Calculated properties

r²SCAN+rVV10 run on Ti3MoGa2 [P4/mmm] (remark: doubtful: it includes the strain energy of another functional's geometry) finished: E_f = -0.45 eV per atom
r²SCAN-L run on HfV2C2 [#166] finished: E_f = -0.66 eV per atom
DFT-PBEsol run on TiTaRu2 [#63] finished: VRH shear modulus G = 80.02 GPa, VRH-averaged elastic modulus E = 217.2 GPa, Voigt-Reuss-Hill Poisson ratio ν_VRH = 0.357, polycrystalline longitudinal elastic wave velocity vl = 5.463 km/s, speed of sound (shear waves, polycrystal) = 2.575 km/s, Debye temperature (elastic) = 351.2 K
DFT-PBEsol run on Nb11Cu [Immm] finished: bulk modulus = 179 GPa
DFT (r2SCAN) run on SnPb2S2I2 [#12] finished: reciprocal of the direction-averaged inverse hole effective mass = 0.307 m_0, largest normal-mode wavenumber at the simulation cell's Brillouin-zone center = 226.9 cm-1, ΔE_mix vs. C2/m Pb3S2I2 and C2/m Sn3S2I2 = 9.947 meV atom⁻¹
DFT (r2SCAN) run on Ga2AlBN4 [#111], -0.75% biaxial strain parallel to (001) (remark: without LO-TO splitting) finished: highest phonon wavenumber at q = 0 (without LO–TO splitting) = 776 cm-1
DFT-PBEsol run on BeZn2Te3 [#36] (remark: without LO-TO splitting) finished: highest phonon wavenumber at q = 0 (without LO–TO splitting) = 459 cm-1
DFT-PBEsol run on CaCrF6 [#166], keeping the SrCrF6 lattice (remark: without LO-TO splitting) finished: highest phonon wavenumber at q = 0 (without LO–TO splitting) = 600 cm-1
CAM-B3LYP run on SnZrI4Cl2 [P-1] finished: bulk modulus = 11 GPa
GFN1-xTB (tight binding) run on In6As5Sb [#156] (remark: without LO-TO splitting) finished: highest phonon wavenumber at q = 0 (without LO–TO splitting) = 241 cm-1
DFT-PBEsol run on Sc7InO12 [Pm] finished: E_f = -3.25 eV per atom
DFT-PBEsol run on FrInO2 [#122], uniaxial strain ∥ [100]: +2%, transverse dimensions constant (remark: without LO-TO splitting) finished: highest phonon wavenumber at q = 0 (without LO–TO splitting) = 648 cm-1